Computed values

crystal & symmetry & method & interband ε2 (3 eV) & interband ε2 (5 eV) \\
\hline
CaNi2In & No. 51 & DFT (r2SCAN) & 9.9 & 5.5 \\